Simulation summary

[HSE06] inverse spinel O₄SnZn₂ [P4₁22, #91], Ce_Sn (remark: this charge state isn't settled): distance from the Ce atom to its nearest neighbour, O (charge +2) = 2.16 Å, displacement of the Ce atom from the lattice site (charge +2) = 0.26 Å, distance from the Ce atom to its nearest neighbour, O (charge 0) = 2.13 Å, displacement of the Ce atom from the lattice site (charge 0) = 0.13 Å